Simulation summary

| crystal | case | theory | remark | result |
|---|---|---|---|---|
| amorphous SiO2 with 4.1 OH per nm² | C atom (in C4H10O2Si; bonded to 2 H, O and C; one of 2 alike) of the adsorbed product of the step O-H* + O-Si(OEt)3* → (O)2Si(OEt)2* + EtOH (earlier: Si(OEt)4 binds at O-H and loses OEt as EtOH), coverage 0.69 per nm² | PBEsol ΔSCF on r²SCAN+rVV10 geometries | not checked against measurements; one small patch, and a learned potential made the glass; the surface is metastable, as it has a lower form; the product may have lower forms | core-level C 1s binding-energy shift (relative to C bonded to 2 H, O and C in gaseous Si(OEt)4) 0.18 eV |
| atomic O adsorbed on amorphous InGaZnO4 with 6.9 OH per nm² | coverage 0.86 per nm² | r²SCAN+rVV10 | not checked against measurements; one small patch, and a learned potential made the glass; the surface is metastable, as it has a lower form; a bond of the surface opens | E_ads (negative for stable adsorption) -2.28 eV; E(adsorbate/surface) − E(surface) − ½E(O2) 0.55 eV |
| dissociative attachment of a free electron to GeH2FCl (gas phase, products GeH2F⁻ and Cl) | - | B2GP-PLYP-D3(BJ)//ωB97X-D3(BJ) | not checked against measurements | thermochemical threshold at 0 K 2.21 eV |
| diamond (C) | substitutional aluminum impurity (Al_C), [defect] = 1×10²⁰ cm⁻³, q = -1, ignoring scattering from mobile carriers | PBEsol (partly with r²SCAN force constants) + T-matrix and Boltzmann transport | the same calculation in r2SCAN missed its lab check on dopants that give free carriers | κ_L at 200 K 1640 W/m-K; κ_L at 400 K 590 W/m-K; κ_L at 600 K 460 W/m-K |
| gas-phase reaction Hf(N(CH3)2)3Cp + SiH3OH → Hf(N(CH3)2)3(OSiH3) + CpH | second reactant: a molecular model of a lone silanol, in its smallest model; surface modeled: silica | ωB97X-D3(BJ) | - | S(products) − S(reactants) at 298 K and 1 bar 32.1 J/(mol K); ΔZPE of reaction -3.6 kJ mol⁻¹ |
| (0001)-oriented β-Si3N4 with surface concentrations of 6.0 × 10¹⁴ NH2/cm² and 6.0 × 10¹⁴ NH/cm² | Si atom (in C4H12NSi; bonded to N and 2 C, and to N of the surface) of the adsorbed product of the step N-H* + SiMe2(NMe2)2 → N-SiMe2(NMe2)* + HNMe2, adsorbate coverage of 0.67 per nm² | r²SCAN+rVV10 | the product may have lower forms | Si–N bond length 1.74 Å; minimum bond distance r_min(Si–C) 1.87 Å; d_max(Si–C) 1.88 Å; Si(adsorbate)-N(surface) bond distance 1.72 Å; height relative to the topmost heavy atom of the surface before adsorption 1.7 Å |
| body-centered cubic Mo | helium interstitial (He_i), lowest-energy state along the hop path | r2SCAN | the same calculation in PBEsol missed its lab check | elastic dipole P, with P_ij = P δ_ij (positive for expansion of the host) 10.5 eV |
| first transition state in the aqueous oxidation of the In-Sb bond of In(OH)2(H2O)-SbH2 (a cluster model of InSb) by H2O2 | 3 further explicit waters, etchant at 1 mol/L, multistep oxidation; at this point: In-O forms and 2 H transfers | ωB97M-V/SMD//B3LYP-D4 | - | bond order (Wiberg) of the In–Sb linkage to the departing fragment 1; IAO-derived charge of the indium center 1.20 e; IAO charge on the leaving Sb 0.13 e; WBI of the forming In–O bond 0.24 |